First-principles data

With PET-MAD-S 1.6 (machine-learned potential), we obtain for Pt2Pd2GeSi3 (space group Pm) a Hill shear modulus of 66.48 GPa and an aggregate Young's modulus Y (VRH) of 174.4 GPa.